Calculated properties

Q: What does RPBE give for phosphorus replacing ruthenium at a Σ5 (310)[001] symmetrical tilt boundary in CsCl-structured RuAl (solute concentration per unit boundary area: 1.18 nm⁻²) (remark: not checked against measurements)?
A: The segregation energy from the same sort of site in bulk RuAl (negative if bound) (most stable site) is -2.27 eV.